First-principles data

When MoCl₅/β-Si₃N₄(0001) (clean surface) (undissociated, 0.67 molecules/nm²) is calculated with r²SCAN+rVV10 (remark: partly dissociated, with a bond stretched by over 18%; the gap nearly closes, so it's sensitive to the cell and method; the surface is metastable, as it has a lower form; at best metastable, as a reacted form is lower in r2SCAN+rVV10), the shortest Cl(adsorbate)-Si(surface) bond length is 2.17 angstrom, the shortest Mo(adsorbate)-N(surface) bond length is 1.95 angstrom, the shortest Cl(adsorbate)-N(surface) bond length is 1.74 angstrom and the maximum change in Mo–Cl bond length upon adsorption is 0.497 angstrom.

We ran rev-vdW-DF2 on atomic Cl adsorbed on Si-terminated NbSi2(10-12) precovered with 16.3 F per nm² (1.53 nm² cell) (remark: the surface itself rearranges; the layer has a lower arrangement that the search missed; may include a further rebuilding of the surface) and found that its shortest adsorbate-to-substrate Cl–Si bond distance is 2.06 angstrom.

When atomic chlorine adsorbed on the Si-terminated (110) surface of Mo₃Si with 14.8 preadsorbed nitrogen atoms per nm² (slab cell with a surface area of 1.35 nm²) is calculated with rev-vdW-DF2 (remark: the surface itself rearranges; the layer rearranges into a lower form than its reference; the layer has a lower arrangement that the search missed; may include a further rebuilding of the surface), the shortest adsorbate-to-substrate Cl–Si bond distance is 2.10 angstrom.